Relaxed structures from a DFT study of adsorbed atomic I on the (0001) surface of Ru (P63/mmc); unreconstructed, on the vicinal (01-19) surface with terraces 10.5 Å wide on average, between A and B steps in turn, one I per 8.1 Å of step

They can include metastable forms, forms that only their symmetry keeps from distorting, and reference structures, such as a clean host or a free molecule. Many lattices were held, and may come from another functional.

A slab (1 I and 138 Ru atoms), relaxed in PBEsol with the first 69 atoms held:
139
Lattice="8.0601 0 0 4.0301 21.3647 0 0 0 24.2" pbc="T T F"
Ru 2.687 12.112 5.488
Ru 5.373 12.112 5.488
Ru 8.06 12.112 5.488
Ru 1.343 1.81 5.565
Ru 4.03 1.81 5.565
Ru 6.717 1.81 5.565
Ru 4.03 14.392 5.949
Ru 6.717 14.392 5.949
Ru 9.403 14.392 5.949
Ru 2.687 4.09 6.026
Ru 5.373 4.09 6.026
Ru 8.06 4.09 6.026
Ru 5.373 16.673 6.41
Ru 8.06 16.673 6.41
Ru 10.747 16.673 6.41
Ru 1.343 6.371 6.487
Ru 4.03 6.371 6.487
Ru 6.717 6.371 6.487
Ru 2.687 8.651 6.949
Ru 5.373 8.651 6.949
Ru 8.06 8.651 6.949
Ru 4.03 18.954 6.872
Ru 6.717 18.954 6.872
Ru 9.403 18.954 6.872
Ru 5.373 21.234 7.333
Ru 8.06 21.234 7.333
Ru 10.747 21.234 7.333
Ru 4.03 10.932 7.41
Ru 6.717 10.932 7.41
Ru 9.403 10.932 7.41
Ru 2.687 2.15 7.794
Ru 5.373 2.15 7.794
Ru 8.06 2.15 7.794
Ru 2.687 13.213 7.871
Ru 5.373 13.213 7.871
Ru 8.06 13.213 7.871
Ru 1.343 4.431 8.255
Ru 4.03 4.431 8.255
Ru 6.717 4.431 8.255
Ru 4.03 15.493 8.332
Ru 6.717 15.493 8.332
Ru 9.403 15.493 8.332
Ru 2.687 6.711 8.717
Ru 5.373 6.711 8.717
Ru 8.06 6.711 8.717
Ru 5.373 17.774 8.793
Ru 8.06 17.774 8.793
Ru 10.747 17.774 8.793
Ru 4.03 8.992 9.178
Ru 6.717 8.992 9.178
Ru 9.403 8.992 9.178
Ru 4.03 20.054 9.255
Ru 6.717 20.054 9.255
Ru 9.403 20.054 9.255
Ru 2.687 11.272 9.639
Ru 5.373 11.272 9.639
Ru 8.06 11.272 9.639
Ru 1.343 0.97 9.716
Ru 4.03 0.97 9.716
Ru 6.717 0.97 9.716
Ru 4.03 13.553 10.1
Ru 6.717 13.553 10.1
Ru 9.403 13.553 10.1
Ru 2.687 3.251 10.177
Ru 5.373 3.251 10.177
Ru 8.06 3.251 10.177
Ru 5.373 15.834 10.562
Ru 8.06 15.834 10.562
Ru 10.747 15.834 10.562
Ru 1.343 5.53 10.636
Ru 4.03 5.529 10.636
Ru 6.717 5.529 10.636
Ru 4.028 18.119 11.009
Ru 6.719 18.119 11.009
Ru 9.403 18.125 11.007
Ru 2.686 7.819 11.092
Ru 5.373 7.819 11.091
Ru 8.061 7.819 11.092
Ru 5.373 20.417 11.491
Ru 8.059 20.417 11.492
Ru 10.748 20.417 11.492
Ru 4.027 10.11 11.558
Ru 6.72 10.11 11.558
Ru 9.403 10.112 11.558
Ru 2.685 1.313 11.965
Ru 5.373 1.311 11.965
Ru 8.062 1.313 11.965
Ru 2.687 12.373 12.039
Ru 5.373 12.373 12.047
Ru 8.06 12.373 12.039
Ru 1.343 3.586 12.425
Ru 4.03 3.585 12.425
Ru 6.717 3.585 12.425
Ru 4.039 14.656 12.514
Ru 6.708 14.656 12.514
Ru 9.403 14.654 12.499
Ru 2.687 5.861 12.875
Ru 5.373 5.861 12.874
Ru 8.059 5.861 12.875
Ru 5.373 16.93 12.935
Ru 8.059 16.935 12.945
Ru 10.748 16.935 12.945
Ru 4.031 8.131 13.317
Ru 6.716 8.131 13.317
Ru 9.403 8.133 13.322
Ru 4.034 19.218 13.394
Ru 6.712 19.218 13.394
Ru 9.403 19.217 13.393
Ru 2.689 10.457 13.823
Ru 5.373 10.456 13.818
Ru 8.058 10.457 13.823
Ru 1.343 0.166 13.882
Ru 4.029 0.167 13.879
Ru 6.718 0.167 13.879
Ru 4.064 12.716 14.188
Ru 6.683 12.716 14.188
Ru 9.403 12.706 14.216
Ru 2.686 2.428 14.271
Ru 5.373 2.427 14.27
Ru 8.061 2.428 14.271
Ru 5.373 15.008 14.643
Ru 1.343 4.694 14.726
Ru 4.031 4.689 14.725
Ru 6.716 4.689 14.725
Ru 8.031 15.022 14.669
Ru 10.776 15.022 14.669
Ru 4.038 17.324 15.094
Ru 6.709 17.324 15.094
Ru 9.403 17.368 15.095
Ru 2.688 7.004 15.162
Ru 5.373 7.003 15.161
Ru 8.059 7.004 15.162
Ru 5.373 19.477 15.502
Ru 8.053 19.488 15.496
Ru 10.754 19.488 15.496
Ru 4.027 9.164 15.579
Ru 6.72 9.164 15.579
Ru 9.403 9.158 15.584
I 9.403 13.884 16.652

A slab (1 I and 138 Ru atoms), relaxed in PBEsol with the first 69 atoms held:
139
Lattice="8.0601 0 0 4.0301 21.3647 0 0 0 24.2" pbc="T T F"
Ru 2.687 12.112 5.488
Ru 5.373 12.112 5.488
Ru 8.06 12.112 5.488
Ru 1.343 1.81 5.565
Ru 4.03 1.81 5.565
Ru 6.717 1.81 5.565
Ru 4.03 14.392 5.949
Ru 6.717 14.392 5.949
Ru 9.403 14.392 5.949
Ru 2.687 4.09 6.026
Ru 5.373 4.09 6.026
Ru 8.06 4.09 6.026
Ru 5.373 16.673 6.41
Ru 8.06 16.673 6.41
Ru 10.747 16.673 6.41
Ru 1.343 6.371 6.487
Ru 4.03 6.371 6.487
Ru 6.717 6.371 6.487
Ru 2.687 8.651 6.949
Ru 5.373 8.651 6.949
Ru 8.06 8.651 6.949
Ru 4.03 18.954 6.872
Ru 6.717 18.954 6.872
Ru 9.403 18.954 6.872
Ru 5.373 21.234 7.333
Ru 8.06 21.234 7.333
Ru 10.747 21.234 7.333
Ru 4.03 10.932 7.41
Ru 6.717 10.932 7.41
Ru 9.403 10.932 7.41
Ru 2.687 2.15 7.794
Ru 5.373 2.15 7.794
Ru 8.06 2.15 7.794
Ru 2.687 13.213 7.871
Ru 5.373 13.213 7.871
Ru 8.06 13.213 7.871
Ru 1.343 4.431 8.255
Ru 4.03 4.431 8.255
Ru 6.717 4.431 8.255
Ru 4.03 15.493 8.332
Ru 6.717 15.493 8.332
Ru 9.403 15.493 8.332
Ru 2.687 6.711 8.717
Ru 5.373 6.711 8.717
Ru 8.06 6.711 8.717
Ru 5.373 17.774 8.793
Ru 8.06 17.774 8.793
Ru 10.747 17.774 8.793
Ru 4.03 8.992 9.178
Ru 6.717 8.992 9.178
Ru 9.403 8.992 9.178
Ru 4.03 20.054 9.255
Ru 6.717 20.054 9.255
Ru 9.403 20.054 9.255
Ru 2.687 11.272 9.639
Ru 5.373 11.272 9.639
Ru 8.06 11.272 9.639
Ru 1.343 0.97 9.716
Ru 4.03 0.97 9.716
Ru 6.717 0.97 9.716
Ru 4.03 13.553 10.1
Ru 6.717 13.553 10.1
Ru 9.403 13.553 10.1
Ru 2.687 3.251 10.177
Ru 5.373 3.251 10.177
Ru 8.06 3.251 10.177
Ru 5.373 15.834 10.562
Ru 8.06 15.834 10.562
Ru 10.747 15.834 10.562
Ru 1.344 5.532 10.637
Ru 4.029 5.532 10.637
Ru 6.717 5.531 10.637
Ru 4.029 18.122 11.01
Ru 6.717 18.124 11.008
Ru 9.405 18.122 11.01
Ru 2.687 7.818 11.094
Ru 5.371 7.819 11.093
Ru 8.063 7.819 11.093
Ru 5.375 20.417 11.494
Ru 8.059 20.417 11.494
Ru 10.747 20.416 11.492
Ru 4.037 10.11 11.556
Ru 6.717 10.119 11.562
Ru 9.397 10.11 11.556
Ru 2.687 1.314 11.968
Ru 5.373 1.312 11.965
Ru 8.061 1.312 11.965
Ru 2.687 12.396 12.031
Ru 5.376 12.381 12.046
Ru 8.058 12.381 12.046
Ru 1.345 3.59 12.429
Ru 4.028 3.59 12.429
Ru 6.717 3.59 12.425
Ru 4.03 14.657 12.515
Ru 6.717 14.659 12.509
Ru 9.403 14.657 12.515
Ru 2.687 5.868 12.886
Ru 5.375 5.859 12.876
Ru 8.059 5.859 12.876
Ru 5.376 16.934 12.941
Ru 8.058 16.934 12.941
Ru 10.747 16.929 12.948
Ru 6.717 8.141 13.317
Ru 4.034 8.151 13.323
Ru 9.399 8.151 13.323
Ru 4.031 19.219 13.395
Ru 6.717 19.217 13.397
Ru 9.402 19.219 13.395
Ru 2.687 10.437 13.744
Ru 5.386 10.458 13.808
Ru 8.047 10.458 13.808
Ru 1.344 0.165 13.881
Ru 4.03 0.165 13.881
Ru 6.717 0.163 13.883
Ru 4.047 12.753 14.234
Ru 6.717 12.759 14.211
Ru 9.386 12.753 14.234
Ru 2.687 2.435 14.273
Ru 5.376 2.426 14.271
Ru 8.058 2.426 14.271
Ru 5.376 15.008 14.647
Ru 8.057 15.008 14.647
Ru 1.34 4.697 14.73
Ru 4.033 4.697 14.73
Ru 6.717 4.666 14.725
Ru 10.747 15.038 14.652
Ru 4.032 17.319 15.1
Ru 6.717 17.316 15.097
Ru 9.402 17.319 15.1
Ru 2.687 7.011 15.171
Ru 5.372 7.02 15.158
Ru 8.061 7.02 15.158
Ru 5.375 19.475 15.499
Ru 8.059 19.475 15.499
Ru 10.747 19.472 15.498
Ru 4.056 9.147 15.626
Ru 9.377 9.147 15.626
Ru 6.717 9.17 15.58
I 2.687 11.505 16.375

A slab (1 I and 138 Ru atoms), relaxed in PBEsol with the first 69 atoms held:
139
Lattice="8.0601 0 0 4.0301 21.3647 0 0 0 24.2" pbc="T T F"
Ru 2.687 12.112 5.488
Ru 5.373 12.112 5.488
Ru 8.06 12.112 5.488
Ru 1.343 1.81 5.565
Ru 4.03 1.81 5.565
Ru 6.717 1.81 5.565
Ru 4.03 14.392 5.949
Ru 6.717 14.392 5.949
Ru 9.403 14.392 5.949
Ru 2.687 4.09 6.026
Ru 5.373 4.09 6.026
Ru 8.06 4.09 6.026
Ru 5.373 16.673 6.41
Ru 8.06 16.673 6.41
Ru 10.747 16.673 6.41
Ru 1.343 6.371 6.487
Ru 4.03 6.371 6.487
Ru 6.717 6.371 6.487
Ru 2.687 8.651 6.949
Ru 5.373 8.651 6.949
Ru 8.06 8.651 6.949
Ru 4.03 18.954 6.872
Ru 6.717 18.954 6.872
Ru 9.403 18.954 6.872
Ru 5.373 21.234 7.333
Ru 8.06 21.234 7.333
Ru 10.747 21.234 7.333
Ru 4.03 10.932 7.41
Ru 6.717 10.932 7.41
Ru 9.403 10.932 7.41
Ru 2.687 2.15 7.794
Ru 5.373 2.15 7.794
Ru 8.06 2.15 7.794
Ru 2.687 13.213 7.871
Ru 5.373 13.213 7.871
Ru 8.06 13.213 7.871
Ru 1.343 4.431 8.255
Ru 4.03 4.431 8.255
Ru 6.717 4.431 8.255
Ru 4.03 15.493 8.332
Ru 6.717 15.493 8.332
Ru 9.403 15.493 8.332
Ru 2.687 6.711 8.717
Ru 5.373 6.711 8.717
Ru 8.06 6.711 8.717
Ru 5.373 17.774 8.793
Ru 8.06 17.774 8.793
Ru 10.747 17.774 8.793
Ru 4.03 8.992 9.178
Ru 6.717 8.992 9.178
Ru 9.403 8.992 9.178
Ru 4.03 20.054 9.255
Ru 6.717 20.054 9.255
Ru 9.403 20.054 9.255
Ru 2.687 11.272 9.639
Ru 5.373 11.272 9.639
Ru 8.06 11.272 9.639
Ru 1.343 0.97 9.716
Ru 4.03 0.97 9.716
Ru 6.717 0.97 9.716
Ru 4.03 13.553 10.1
Ru 6.717 13.553 10.1
Ru 9.403 13.553 10.1
Ru 2.687 3.251 10.177
Ru 5.373 3.251 10.177
Ru 8.06 3.251 10.177
Ru 5.373 15.834 10.562
Ru 8.06 15.834 10.562
Ru 10.747 15.834 10.562
Ru 1.343 5.531 10.636
Ru 4.031 5.531 10.636
Ru 6.717 5.533 10.638
Ru 4.029 18.126 11.016
Ru 6.717 18.126 11.018
Ru 9.404 18.126 11.016
Ru 2.687 7.82 11.095
Ru 5.373 7.824 11.091
Ru 8.06 7.824 11.091
Ru 5.374 20.409 11.489
Ru 8.06 20.409 11.489
Ru 10.747 20.409 11.486
Ru 4.029 10.115 11.557
Ru 6.717 10.116 11.557
Ru 9.404 10.115 11.557
Ru 2.687 1.33 11.965
Ru 5.381 1.319 11.967
Ru 8.053 1.319 11.967
Ru 2.687 12.382 12.032
Ru 5.372 12.379 12.034
Ru 8.061 12.379 12.034
Ru 1.346 3.591 12.428
Ru 4.028 3.591 12.428
Ru 6.717 3.59 12.433
Ru 4.03 14.654 12.507
Ru 6.717 14.654 12.509
Ru 9.404 14.654 12.507
Ru 2.687 5.868 12.874
Ru 5.372 5.875 12.877
Ru 8.061 5.875 12.877
Ru 5.37 16.924 12.943
Ru 8.064 16.924 12.943
Ru 10.747 16.921 12.95
Ru 4.032 8.146 13.322
Ru 6.717 8.143 13.322
Ru 9.402 8.146 13.322
Ru 4.038 19.218 13.418
Ru 6.717 19.217 13.415
Ru 9.396 19.218 13.418
Ru 2.687 10.468 13.823
Ru 5.372 10.466 13.821
Ru 8.062 10.466 13.821
Ru 1.318 0.161 13.855
Ru 4.055 0.161 13.855
Ru 6.717 0.159 13.862
Ru 4.031 12.734 14.204
Ru 6.717 12.74 14.201
Ru 9.403 12.734 14.204
Ru 2.687 2.46 14.3
Ru 5.396 2.457 14.269
Ru 8.037 2.457 14.269
Ru 5.374 14.987 14.644
Ru 8.059 14.987 14.644
Ru 10.747 14.97 14.644
Ru 1.34 4.706 14.728
Ru 4.034 4.706 14.728
Ru 6.717 4.705 14.728
Ru 4.015 17.301 15.101
Ru 6.717 17.284 15.099
Ru 9.418 17.301 15.101
Ru 2.687 7.018 15.164
Ru 5.37 7.02 15.167
Ru 8.063 7.02 15.167
Ru 10.747 19.463 15.516
Ru 4.031 9.175 15.586
Ru 6.717 9.178 15.582
Ru 9.403 9.175 15.586
Ru 5.369 19.388 15.557
Ru 8.064 19.388 15.557
I 2.687 0.284 16.294

A slab (1 I and 138 Ru atoms), relaxed in PBEsol with the first 69 atoms held:
139
Lattice="8.0601 0 0 4.0301 21.3647 0 0 0 24.2" pbc="T T F"
Ru 2.687 12.112 5.488
Ru 5.373 12.112 5.488
Ru 8.06 12.112 5.488
Ru 1.343 1.81 5.565
Ru 4.03 1.81 5.565
Ru 6.717 1.81 5.565
Ru 4.03 14.392 5.949
Ru 6.717 14.392 5.949
Ru 9.403 14.392 5.949
Ru 2.687 4.09 6.026
Ru 5.373 4.09 6.026
Ru 8.06 4.09 6.026
Ru 5.373 16.673 6.41
Ru 8.06 16.673 6.41
Ru 10.747 16.673 6.41
Ru 1.343 6.371 6.487
Ru 4.03 6.371 6.487
Ru 6.717 6.371 6.487
Ru 2.687 8.651 6.949
Ru 5.373 8.651 6.949
Ru 8.06 8.651 6.949
Ru 4.03 18.954 6.872
Ru 6.717 18.954 6.872
Ru 9.403 18.954 6.872
Ru 5.373 21.234 7.333
Ru 8.06 21.234 7.333
Ru 10.747 21.234 7.333
Ru 4.03 10.932 7.41
Ru 6.717 10.932 7.41
Ru 9.403 10.932 7.41
Ru 2.687 2.15 7.794
Ru 5.373 2.15 7.794
Ru 8.06 2.15 7.794
Ru 2.687 13.213 7.871
Ru 5.373 13.213 7.871
Ru 8.06 13.213 7.871
Ru 1.343 4.431 8.255
Ru 4.03 4.431 8.255
Ru 6.717 4.431 8.255
Ru 4.03 15.493 8.332
Ru 6.717 15.493 8.332
Ru 9.403 15.493 8.332
Ru 2.687 6.711 8.717
Ru 5.373 6.711 8.717
Ru 8.06 6.711 8.717
Ru 5.373 17.774 8.793
Ru 8.06 17.774 8.793
Ru 10.747 17.774 8.793
Ru 4.03 8.992 9.178
Ru 6.717 8.992 9.178
Ru 9.403 8.992 9.178
Ru 4.03 20.054 9.255
Ru 6.717 20.054 9.255
Ru 9.403 20.054 9.255
Ru 2.687 11.272 9.639
Ru 5.373 11.272 9.639
Ru 8.06 11.272 9.639
Ru 1.343 0.97 9.716
Ru 4.03 0.97 9.716
Ru 6.717 0.97 9.716
Ru 4.03 13.553 10.1
Ru 6.717 13.553 10.1
Ru 9.403 13.553 10.1
Ru 2.687 3.251 10.177
Ru 5.373 3.251 10.177
Ru 8.06 3.251 10.177
Ru 5.373 15.834 10.562
Ru 8.06 15.834 10.562
Ru 10.747 15.834 10.562
Ru 1.345 5.532 10.639
Ru 4.03 5.531 10.632
Ru 6.715 5.532 10.639
Ru 4.03 18.118 11.009
Ru 6.717 18.12 11.01
Ru 9.404 18.12 11.01
Ru 2.687 7.82 11.102
Ru 5.373 7.82 11.102
Ru 8.06 7.821 11.101
Ru 5.373 20.411 11.492
Ru 8.06 20.415 11.494
Ru 10.747 20.411 11.492
Ru 4.03 10.111 11.565
Ru 6.717 10.116 11.551
Ru 9.403 10.116 11.551
Ru 2.686 1.307 11.965
Ru 5.374 1.307 11.965
Ru 8.06 1.309 11.964
Ru 2.688 12.379 12.036
Ru 5.372 12.379 12.036
Ru 8.06 12.379 12.032
Ru 1.34 3.584 12.43
Ru 4.03 3.586 12.429
Ru 6.72 3.584 12.43
Ru 4.03 14.652 12.515
Ru 6.717 14.654 12.51
Ru 9.403 14.654 12.51
Ru 2.683 5.859 12.882
Ru 5.377 5.859 12.882
Ru 8.06 5.862 12.871
Ru 5.373 16.925 12.943
Ru 8.06 16.925 12.942
Ru 10.747 16.925 12.943
Ru 4.03 8.139 13.313
Ru 6.724 8.138 13.328
Ru 9.396 8.138 13.328
Ru 4.03 19.211 13.396
Ru 6.717 19.21 13.396
Ru 9.403 19.21 13.396
Ru 2.681 10.48 13.819
Ru 5.379 10.48 13.819
Ru 8.06 10.466 13.835
Ru 1.342 0.153 13.879
Ru 4.03 0.158 13.878
Ru 6.719 0.153 13.879
Ru 4.03 12.738 14.206
Ru 6.72 12.741 14.203
Ru 9.4 12.741 14.203
Ru 2.684 2.419 14.269
Ru 5.376 2.419 14.269
Ru 8.06 2.415 14.27
Ru 8.06 14.994 14.649
Ru 4.03 4.65 14.71
Ru 1.337 4.678 14.724
Ru 6.723 4.678 14.724
Ru 5.375 14.996 14.65
Ru 10.746 14.996 14.65
Ru 4.03 17.307 15.097
Ru 6.717 17.305 15.097
Ru 9.403 17.305 15.097
Ru 2.665 6.974 15.181
Ru 5.395 6.974 15.181
Ru 8.06 7.011 15.16
Ru 5.374 19.461 15.499
Ru 8.06 19.46 15.499
Ru 10.746 19.461 15.499
Ru 4.03 9.244 15.561
Ru 6.752 9.207 15.574
Ru 9.368 9.207 15.574
I 4.03 7.392 17.485

A slab (1 I and 138 Ru atoms), relaxed in PBEsol with the first 69 atoms held:
139
Lattice="8.0601 0 0 4.0301 21.3647 0 0 0 24.2" pbc="T T F"
Ru 2.687 12.112 5.488
Ru 5.373 12.112 5.488
Ru 8.06 12.112 5.488
Ru 1.343 1.81 5.565
Ru 4.03 1.81 5.565
Ru 6.717 1.81 5.565
Ru 4.03 14.392 5.949
Ru 6.717 14.392 5.949
Ru 9.403 14.392 5.949
Ru 2.687 4.09 6.026
Ru 5.373 4.09 6.026
Ru 8.06 4.09 6.026
Ru 5.373 16.673 6.41
Ru 8.06 16.673 6.41
Ru 10.747 16.673 6.41
Ru 1.343 6.371 6.487
Ru 4.03 6.371 6.487
Ru 6.717 6.371 6.487
Ru 2.687 8.651 6.949
Ru 5.373 8.651 6.949
Ru 8.06 8.651 6.949
Ru 4.03 18.954 6.872
Ru 6.717 18.954 6.872
Ru 9.403 18.954 6.872
Ru 5.373 21.234 7.333
Ru 8.06 21.234 7.333
Ru 10.747 21.234 7.333
Ru 4.03 10.932 7.41
Ru 6.717 10.932 7.41
Ru 9.403 10.932 7.41
Ru 2.687 2.15 7.794
Ru 5.373 2.15 7.794
Ru 8.06 2.15 7.794
Ru 2.687 13.213 7.871
Ru 5.373 13.213 7.871
Ru 8.06 13.213 7.871
Ru 1.343 4.431 8.255
Ru 4.03 4.431 8.255
Ru 6.717 4.431 8.255
Ru 4.03 15.493 8.332
Ru 6.717 15.493 8.332
Ru 9.403 15.493 8.332
Ru 2.687 6.711 8.717
Ru 5.373 6.711 8.717
Ru 8.06 6.711 8.717
Ru 5.373 17.774 8.793
Ru 8.06 17.774 8.793
Ru 10.747 17.774 8.793
Ru 4.03 8.992 9.178
Ru 6.717 8.992 9.178
Ru 9.403 8.992 9.178
Ru 4.03 20.054 9.255
Ru 6.717 20.054 9.255
Ru 9.403 20.054 9.255
Ru 2.687 11.272 9.639
Ru 5.373 11.272 9.639
Ru 8.06 11.272 9.639
Ru 1.343 0.97 9.716
Ru 4.03 0.97 9.716
Ru 6.717 0.97 9.716
Ru 4.03 13.553 10.1
Ru 6.717 13.553 10.1
Ru 9.403 13.553 10.1
Ru 2.687 3.251 10.177
Ru 5.373 3.251 10.177
Ru 8.06 3.251 10.177
Ru 5.373 15.834 10.562
Ru 8.06 15.834 10.562
Ru 10.747 15.834 10.562
Ru 1.343 5.53 10.637
Ru 4.03 5.53 10.637
Ru 6.717 5.53 10.637
Ru 4.028 18.119 11.015
Ru 6.717 18.117 11.008
Ru 9.406 18.119 11.015
Ru 2.687 7.818 11.092
Ru 5.373 7.82 11.092
Ru 8.061 7.82 11.092
Ru 5.372 20.412 11.498
Ru 8.062 20.412 11.498
Ru 10.747 20.41 11.507
Ru 4.029 10.111 11.558
Ru 6.717 10.112 11.556
Ru 9.404 10.111 11.558
Ru 2.687 1.308 11.967
Ru 5.375 1.312 11.959
Ru 8.059 1.312 11.959
Ru 2.687 12.376 12.033
Ru 5.373 12.373 12.034
Ru 8.061 12.373 12.034
Ru 1.344 3.586 12.425
Ru 4.03 3.586 12.425
Ru 6.717 3.582 12.424
Ru 6.717 14.643 12.519
Ru 4.029 14.653 12.512
Ru 9.404 14.653 12.512
Ru 2.687 5.86 12.875
Ru 5.374 5.863 12.875
Ru 8.06 5.863 12.875
Ru 5.381 16.919 12.947
Ru 8.053 16.919 12.947
Ru 10.747 16.914 12.951
Ru 4.03 8.135 13.321
Ru 6.717 8.139 13.32
Ru 9.403 8.135 13.321
Ru 4.047 19.212 13.393
Ru 6.717 19.213 13.387
Ru 9.386 19.212 13.393
Ru 2.687 10.46 13.821
Ru 5.373 10.457 13.824
Ru 8.061 10.457 13.824
Ru 1.342 0.159 13.884
Ru 4.031 0.159 13.884
Ru 6.717 0.186 13.906
Ru 4.031 12.732 14.202
Ru 6.717 12.721 14.202
Ru 9.403 12.732 14.202
Ru 2.687 2.432 14.269
Ru 5.374 2.426 14.273
Ru 8.06 2.426 14.273
Ru 5.375 14.983 14.643
Ru 8.059 14.983 14.643
Ru 10.747 14.957 14.644
Ru 1.344 4.694 14.726
Ru 4.03 4.694 14.726
Ru 6.717 4.688 14.723
Ru 4.051 17.291 15.107
Ru 6.717 17.32 15.088
Ru 9.383 17.291 15.107
Ru 2.687 7.002 15.161
Ru 5.373 7.007 15.162
Ru 8.061 7.007 15.162
Ru 5.418 19.48 15.501
Ru 8.015 19.48 15.501
Ru 10.747 19.594 15.463
Ru 4.029 9.164 15.582
Ru 6.717 9.162 15.584
Ru 9.404 9.164 15.582
I 10.747 17.745 17.408

A slab (1 I and 138 Ru atoms), relaxed in PBEsol with the first 69 atoms held:
139
Lattice="8.0601 0 0 4.0301 21.3647 0 0 0 24.2" pbc="T T F"
Ru 2.687 12.112 5.488
Ru 5.373 12.112 5.488
Ru 8.06 12.112 5.488
Ru 1.343 1.81 5.565
Ru 4.03 1.81 5.565
Ru 6.717 1.81 5.565
Ru 4.03 14.392 5.949
Ru 6.717 14.392 5.949
Ru 9.403 14.392 5.949
Ru 2.687 4.09 6.026
Ru 5.373 4.09 6.026
Ru 8.06 4.09 6.026
Ru 5.373 16.673 6.41
Ru 8.06 16.673 6.41
Ru 10.747 16.673 6.41
Ru 1.343 6.371 6.487
Ru 4.03 6.371 6.487
Ru 6.717 6.371 6.487
Ru 2.687 8.651 6.949
Ru 5.373 8.651 6.949
Ru 8.06 8.651 6.949
Ru 4.03 18.954 6.872
Ru 6.717 18.954 6.872
Ru 9.403 18.954 6.872
Ru 5.373 21.234 7.333
Ru 8.06 21.234 7.333
Ru 10.747 21.234 7.333
Ru 4.03 10.932 7.41
Ru 6.717 10.932 7.41
Ru 9.403 10.932 7.41
Ru 2.687 2.15 7.794
Ru 5.373 2.15 7.794
Ru 8.06 2.15 7.794
Ru 2.687 13.213 7.871
Ru 5.373 13.213 7.871
Ru 8.06 13.213 7.871
Ru 1.343 4.431 8.255
Ru 4.03 4.431 8.255
Ru 6.717 4.431 8.255
Ru 4.03 15.493 8.332
Ru 6.717 15.493 8.332
Ru 9.403 15.493 8.332
Ru 2.687 6.711 8.717
Ru 5.373 6.711 8.717
Ru 8.06 6.711 8.717
Ru 5.373 17.774 8.793
Ru 8.06 17.774 8.793
Ru 10.747 17.774 8.793
Ru 4.03 8.992 9.178
Ru 6.717 8.992 9.178
Ru 9.403 8.992 9.178
Ru 4.03 20.054 9.255
Ru 6.717 20.054 9.255
Ru 9.403 20.054 9.255
Ru 2.687 11.272 9.639
Ru 5.373 11.272 9.639
Ru 8.06 11.272 9.639
Ru 1.343 0.97 9.716
Ru 4.03 0.97 9.716
Ru 6.717 0.97 9.716
Ru 4.03 13.553 10.1
Ru 6.717 13.553 10.1
Ru 9.403 13.553 10.1
Ru 2.687 3.251 10.177
Ru 5.373 3.251 10.177
Ru 8.06 3.251 10.177
Ru 5.373 15.834 10.562
Ru 8.06 15.834 10.562
Ru 10.747 15.834 10.562
Ru 1.343 5.532 10.636
Ru 4.03 5.53 10.636
Ru 6.717 5.532 10.636
Ru 4.03 18.12 11.009
Ru 6.716 18.122 11.01
Ru 9.404 18.122 11.01
Ru 2.687 7.819 11.091
Ru 5.373 7.819 11.091
Ru 8.06 7.816 11.093
Ru 5.373 20.413 11.495
Ru 8.06 20.417 11.494
Ru 10.747 20.413 11.495
Ru 4.03 10.111 11.555
Ru 6.715 10.111 11.564
Ru 9.406 10.111 11.564
Ru 2.686 1.311 11.966
Ru 5.374 1.311 11.966
Ru 8.06 1.312 11.964
Ru 2.686 12.383 12.041
Ru 5.374 12.383 12.041
Ru 8.06 12.38 12.055
Ru 1.344 3.589 12.426
Ru 4.03 3.586 12.425
Ru 6.716 3.589 12.426
Ru 4.03 14.66 12.506
Ru 6.715 14.655 12.51
Ru 9.405 14.655 12.51
Ru 2.685 5.863 12.88
Ru 5.375 5.863 12.88
Ru 8.06 5.858 12.879
Ru 5.376 16.925 12.947
Ru 8.06 16.93 12.942
Ru 10.744 16.925 12.947
Ru 6.718 8.136 13.318
Ru 9.403 8.136 13.318
Ru 4.03 8.153 13.323
Ru 4.03 19.214 13.395
Ru 6.718 19.215 13.396
Ru 9.402 19.215 13.396
Ru 2.674 10.449 13.782
Ru 5.386 10.449 13.782
Ru 8.06 10.461 13.811
Ru 1.344 0.16 13.884
Ru 4.03 0.162 13.879
Ru 6.717 0.16 13.884
Ru 4.03 12.737 14.235
Ru 6.74 12.742 14.21
Ru 9.381 12.742 14.21
Ru 2.684 2.427 14.269
Ru 5.376 2.427 14.269
Ru 8.06 2.432 14.27
Ru 5.381 15.02 14.648
Ru 10.739 15.02 14.648
Ru 1.34 4.68 14.727
Ru 4.03 4.696 14.727
Ru 6.72 4.68 14.727
Ru 8.06 14.993 14.65
Ru 4.03 17.314 15.099
Ru 6.715 17.31 15.098
Ru 9.405 17.31 15.098
Ru 2.695 7.014 15.16
Ru 5.366 7.014 15.16
Ru 8.06 7.028 15.161
Ru 5.376 19.468 15.498
Ru 8.06 19.466 15.5
Ru 10.745 19.468 15.498
Ru 4.03 9.163 15.637
Ru 6.725 9.164 15.588
Ru 9.395 9.164 15.588
I 4.03 11.613 16.665
